First-principles data

LaCl₃ (101̄0), ligand transfer Cl* + Hhfac → hfac* + HCl, which hands hfac to a top La atom (originally bonded to 8 Cl), 1.96 nm^2 surface supercell
functional: r²SCAN+rVV10
length of the new O-La bond in the product: 2.35 Å